DFT results

We ran RPBE on an ordered alloy with phosphorus at a site fraction x = 1/8 on the nitrogen sublattice of AlN (P6$_3$mc, no. 186) (wurtzite structure, neutral Al8N7P cell of symmetry P3m1, in shear on (10-10) along [-12-10], other stresses relaxed) and found that its shear force per unit deformed area at 21% shear strain is 12.1 GPa.